First-principles data

AlGa5P2As4 (space group C2/m) by PBEsol -> density of electronic states g(E) within roughly 0.4 eV on either side of the Fermi level 0.462 states/eV per atom, shear modulus (VRH average) 26.90 GPa, isotropic Young's modulus in the Voigt–Reuss–Hill (VRH) scheme 73.14 GPa, Poisson's ratio (Hill) 0.359, speed of sound (longitudinal, polycrystalline) 4.631 km s⁻¹, aggregate shear-wave velocity VS 2.171 km s⁻¹
CoNi5Ge2 (space group Pbam), Zn substitutional on Ge, 1 out of 8 by r2SCAN (remark: doubtful) -> substitution energy 0.49 eV
Fe2NiP (space group I-4), (100) face, film 8.9 angstroms in thickness by r2SCAN -> surface energy σ 1.95 J/m2
Ni3Al (space group Pmmn), (100) surface, 8.1 Å film by MS-PBEl (remark: doubtful: it includes the strain energy of another functional's geometry) -> surface energy σ 2.09 J/m2
Y2OsNiSi4 (space group Pm) by PBEsol -> volume per atom 16.7 Å³ per atom
PdAu7 (space group Fm-3m), Ni substitutional on Pd, 1 out of 4 by PBEsol -> density of electronic states g(E) within roughly 0.4 eV on either side of the Fermi level 0.345 states/eV per atom
KH8N3 (space group C222_1), C substitutional on N (3-fold site), 1 out of 18 by DD-RSH-CAM -> calculated widest band gap in the vicinity of the Fermi level 5.281 eV, calculated E_LUMO − E_HOMO 5.281 eV, total spin magnetic moment of the cell 1 μB, largest local magnetic moment (spin contribution) 0.475 μB
HfNb5B4 (space group P4/m) by PET-OMat-S (machine-learned potential) -> aggregate shear-wave velocity VS 4.184 km s⁻¹, Debye temperature from elastic wave velocities 584.9 K